Nb1 Pd7 (space group I4/mmm, #139) by vdW-DF3-opt1 => calculated Eg 0.00 eV
Ca2CdO3 (space group P-3m1), (10-10) surface, 5.9 Å film by HSEsol => calculated Eg 2.79 eV
(100)-oriented Sc5 Si1 Te4 surface (space group I4/m, #87), 9.1-Å-thick slab by HSE06 => calculated Eg 0.00 eV
Br3 Ca2 Cl4 Cs4 I1 (space group Amm2, #38) by PBEsol => calculated Eg 4.41 eV
(100)-oriented As5 Ga1 In4 surface (space group I-4m2, #119), 6.4-Å-thick slab by HSE06 => calculated Eg 0.88 eV; vs experimental value: Ga0.2In0.8As (alloy, F-43m): band gap 0.51 eV (film, 300 K, direct, epitaxial single crystal on (100) GaAs, n = 1e17 to 1e18 cm-3, electroreflectance)
(100)-oriented Ir2 Pt1 surface (space group I4/mmm, #139), 5.5-Å-thick slab by HSE06 => calculated Eg 0.00 eV
Sn2O3 (space group R-3), sheet, 2 layers by sX-LDA => calculated Eg 3.18 eV
Au1 Sc1 Sn1, (10-10)-oriented film, thickness ≈ 8 Å, indices referred to the ordered cell by HSE06 => calculated Eg 0.00 eV